Q: What does r2SCAN give for monoclinic Zn2Cu4Ca3 (space group C2/m)?
A: The abs. cross section per particle volume (small sphere in water, 400–700 nm) is 28 μm²/μm³ and the abs. cross section per particle volume (small sphere in water, 700–1350 nm) is 4.9 μm²/μm³.

Q: What does r2SCAN give for monoclinic Sn2Ga2Ca3 (space group C2/m)?
A: The abs. cross section per particle volume (small sphere in water, 400–700 nm) is 16 μm²/μm³ and the abs. cross section per particle volume (small sphere in water, 700–1350 nm) is 5.6 μm²/μm³.

Q: What does r2SCAN give for tetragonal In2CuRh3 (space group P4/mmm)?
A: The abs. cross section per particle volume (small sphere in water, 400–700 nm) is 18 μm²/μm³ and the abs. cross section per particle volume (small sphere in water, 700–1350 nm) is 5.9 μm²/μm³.

Task: estimate the r2SCAN result for orthorhombic In3Zr5 (space group Cmmm).
Answer: abs. cross section per particle volume (small sphere in water, 400–700 nm) 16 μm²/μm³ and abs. cross section per particle volume (small sphere in water, 700–1350 nm) 5.1 μm²/μm³

Task: estimate the r2SCAN result for tetragonal Co2NdGe2 (space group I4/mmm).
Answer: abs. cross section per particle volume (small sphere in water, 400–700 nm) 17 μm²/μm³ and abs. cross section per particle volume (small sphere in water, 700–1350 nm) 7.9 μm²/μm³

Task: estimate the r2SCAN result for trigonal Hf10Si7 (space group P-31m).
Answer: abs. cross section per particle volume (small sphere in water, 400–700 nm) 14 μm²/μm³ and abs. cross section per particle volume (small sphere in water, 700–1350 nm) 5.8 μm²/μm³

Task: estimate the r2SCAN result for tetragonal Zn4Zr3 (space group I4/mmm).
Answer: abs. cross section per particle volume (small sphere in water, 400–700 nm) 14 μm²/μm³ and abs. cross section per particle volume (small sphere in water, 700–1350 nm) 5.2 μm²/μm³

Q: What does r2SCAN give for orthorhombic Al4PdNiY2 (space group Amm2)?
A: The abs. cross section per particle volume (small sphere in water, 400–700 nm) is 18 μm²/μm³ and the abs. cross section per particle volume (small sphere in water, 700–1350 nm) is 4.9 μm²/μm³.